Within PET-OMAD-S (machine-learned potential), NaInO (space group P4/mmm, No. 123) (ε_biax = +1% in the (001) plane) is found to have an energy relative to the unstrained cell of 0.966 meV/atom and a mean in-plane stress, positive in tension of 0.913 GPa.
Within GGA-PBEsol, a nanosheet of TiHfS2Se2 (in-plane εxx = εyy = +0.8%) is found to have an energy relative to the unstrained cell of 1.290 meV/atom and a mean in-plane stress, positive in tension of 0.617 N/m.